{"formula": "Ir2PtPdSi4", "sg": "#6", "case": "biaxial ε∥ = +1.6%, (001) plane", "xc": "DFT-PBEsol", "mean density of states in a window of roughly ±0.2 eV centred on EF [states/eV per atom]": 0.167, "strain-induced change in total energy [meV/atom]": 7.663, "average in-plane stress (tensile positive) [GPa]": 5.295}
{"formula": "Pt3Cu5", "sg": "#10", "xc": "DFT-PBE", "mean density of states in a window of roughly ±0.2 eV centred on EF [states/eV per atom]": 0.560}
{"formula": "Sn4SiGe3", "sg": "#156", "case": "biaxial ε∥ = +3%, (0001) plane", "xc": "DFT-PBEsol", "mean density of states in a window of roughly ±0.2 eV centred on EF [states/eV per atom]": 0.105, "strain-induced change in total energy [meV/atom]": 15.58, "average in-plane stress (tensile positive) [GPa]": 2.990}
{"formula": "CaBeTiPb2", "sg": "P4/nmm", "xc": "WC", "mean density of states in a window of roughly ±0.2 eV centred on EF [states/eV per atom]": 0.979, "maximum local spin moment [Bohr magnetons]": 0.001}
{"formula": "SnGe", "sg": "#25", "case": "uniaxial strain ∥ [010]: -1%", "xc": "DFT-PBE", "remark": "doubtful", "mean density of states in a window of roughly ±0.2 eV centred on EF [states/eV per atom]": 0.096}
{"formula": "Lu4IrAuAg2", "sg": "#166", "case": "under uniaxial strain of -3.6% in the [0001] direction, other dimensions fixed", "xc": "revPBE", "mean density of states in a window of roughly ±0.2 eV centred on EF [states/eV per atom]": 0.578, "strain-induced change in total energy [meV/atom]": 16.29, "σ_uniaxial (tensile > 0) [GPa]": -7.334}
{"formula": "Sc2Nb2Al3", "sg": "#191", "xc": "DFT-PBEsol", "mean density of states in a window of roughly ±0.2 eV centred on EF [states/eV per atom]": 0.641}
{"formula": "GaInAsN", "sg": "R3m", "xc": "SCAN", "mean density of states in a window of roughly ±0.2 eV centred on EF [states/eV per atom]": 0.273}